Computed values

- Ba3As in R-3m, (11-20) surface, 9.2 Å film: HSE12s work function 2.28 eV
- Au8Zn2Sn in C2/m, (110) face, 7.7 Å film: optB88-vdW (remark: doubtful: the cells may differ in a second way, such as a distortion that only some of them made, so their differences needn't come from the stated change) work function 4.76 eV
- TiIr2RhAl4 in R-3m, (11-20) face, 10.7 Å film: r2SCAN (remark: not the ground state) work function 4.61 eV
- Y2FeC2 in C2/m, (001) face, 22.5 Å film: r2SCAN (remark: doubtful) work function 2.26 eV
- Ag5Al2 in R-3m, (10-11) surface, 12.5 Å film: PBEsol work function 4.36 eV
- CaSc2Pd2 in P4/mbm, (100) surface, 11.7 Å film: r2SCAN work function 3.61 eV
- NbNi2Sn, (110)-cut slab, about 11 Å thick, with Ge for the outermost Sn: r2SCAN work function 4.62 eV
- BaRhPd2Ga4 in R-3m, (11-20) face, 10.6 Å film: vdW-DF-cx work function 3.52 eV